First-principles data

crystal	space group	system	method	remark	result
InIr₄Ti₃	P4/mmm	-	r²SCAN	-	Ir-site V_zz 8.67 ×10²¹ V/m²; quadrupole asymmetry parameter for iridium 0.93; magnitude of e²qQ/h at the Ir site 171 MHz; highest Ir NQR frequency 97.1 MHz
HfO₄Sn	Cmmm	tin self-interstitial	r2SCAN with HSE06 band edges	further charges may be stable	trap depth E_c − E_t (2+/0) 0.39 eV